Calculated properties

We ran GW (G0W0 from PBE) on GaAs (space group R$\bar{3}$m, rhombohedral) and found that its computed minimum vertical band gap is 1.261 eV. In the lab, GaAs (zincblende, F-43m) shows a band gap of 1.4 eV.